low-density amorphous structure of InGaZnO4 at 5.53 grams per cubic centimetre, 11 O atoms (those within 4 Å of the defect) at an O vacancy (charge +2; the missing O was bonded to 1 In, 1 Ga and 1 Zn; nearest metals Zn at 2.4 Å, In at 2.5 Å, Ga at 2.7 Å, Zn at 3.0 Å and In at 3.2 Å) by DFT-r2SCAN (remark: not checked against measurements; a learned potential made the glass; without the cell's charged background, about 0.2 eV higher per unit of positive charge) => average initial-state O 1s core-level binding energy shift relative to the same atoms in the defect-free structure 0.13 eV